Simulation summary

formula & space group & method & density of electronic states at ε$_{F}$ [per eV per atom] \\
\hline
Sc39N34 & P-3m1 & r2SCAN & 0.16 \\
Ba$_{4}$Pd$_{2}$Bi$_{5}$ & P2/m & r2SCAN+rVV10 & 0.42 \\
Y$_{3}$ScCu$_{4}$ & P4/mmm & r2SCAN & 0.56 \\
LiSr$_{4}$Tl$_{3}$ & R$\bar{3}$m & r2SCAN & 0.49 \\